DFT results

| formula | space group | system | method | remark | result |
|---|---|---|---|---|---|
| W2SnTe3SSe2 | - | sheet | DFT-r2SCAN | - | average nearest-neighbor distance ⟨d_NN⟩ 2.594 Å; thickness d from the bottommost to the topmost atom 4.044 Å; a 3.414 Å; lattice parameter b 19.60 Å; average distance d_avg from S to the 3 nearest atoms 2.550 Å; average distance d_avg from Te to the 3 nearest atoms 2.865 Å |
| (001) Ni5Cu4 surface | I4/mmm | 5.2 Å slab | DFT-PBEsol | - | average nearest-neighbor distance ⟨d_NN⟩ 2.426 Å; film thickness measured between the outermost atomic centers 3.498 Å; min. internuclear distance 2.399 Å |
| ordered Mg0.5Zn0.5S | P-4m2 | substitutional In on the Mg site, sublattice concentration 1/8 | DFT-PBEsol | - | net spin magnetic moment per cell 0.926 μ_B; max. atomic spin moment m_s 0.205 μ_B |
| SrCuCrS3 | P21/m | neutral Cu interstitial, 24-atom cell, from the pure elements | SOGGA | doubtful: it includes the strain energy of another functional's geometry | defect formation enthalpy ΔH_f 1.40 eV |
| (010) BeCdSe2 surface | Pmc21 | 20.9 Å slab | SCAN+rVV10 | - | ionization potential 5.68 eV |
| RhCo5Ni4 | P1 | substitutional Pd on the Ni site (site 2 of 4), sublattice concentration 1/12 | HSEsol | - | average DOS within approximately ±0.4 eV of the Fermi level 0.319 states/eV per atom; near-E_F spin polarization -37.88 %; net spin magnetic moment per cell 42.92 μ_B; max. atomic spin moment m_s 2.270 μ_B |
| (100) V7Co surface | I4/mmm | 8.2 Å slab | DFT-PBEsol | - | theoretical energy band gap 0.00 eV |
| (100) SrCu2As2 surface | P4/nmm | 6.4 Å slab | DFT-PBEsol | - | E_surf 0.84 J/m2 |